Simulation summary

1. Cd$_2$Mg$_2$S$_3$Te in Cmmm: r2SCAN volume 21.3 Å³/atom
2. Rb2TeBr4 in I4/mmm: HSE06 mean electron mass 0.66 m_e
3. AlBi2FO4 in C2/m, no. 12: PBEsol hole mass (harmonic mean over directions) 1.008 m_e, shear modulus (Hill average) 27.21 GPa, Young's modulus (Hill average) 71.24 GPa, Poisson's ratio (Hill average) 0.309, longitudinal speed of sound in a polycrystal 3.604 km/s
4. ZnMg$_2$Te$_3$ in Cmc2$_1$: PBEsol volume 31.5 Å³/atom
5. Y3ScC2 in R-3m: SCAN (remark: doubtful: it includes the strain energy of another functional's geometry) energy of formation -0.48 eV/atom
6. Pd7Cu in Fm-3m: PET-OMat-S (machine-learned potential) lowest optical phonon at the zone centre (negative if imaginary) 81.00 cm⁻¹
7. Hf3S4Se2 in P3m1: r²SCAN+D3(BJ) lowest optical phonon at the zone centre (negative if imaginary) 18.46 cm⁻¹
8. tetragonal SrLi2SiTe4 in I-42m, +2.4% isotropic strain within the (001) plane: PBEsol (remark: without LO-TO splitting) top optical phonon 344 cm-1